| formula | space group | theory | result |
|---|---|---|---|
| orthorhombic AlB$_{2}$N$_{3}$ | Cmcm | rev-vdW-DF2 | cell volume per atom 10 Å3/atom |
| trigonal In$_{2}$Ag$_{4}$Cl$_{5}$Br | P3m1 | DFT-PBE | m$_{e}$* 0.41 m_e |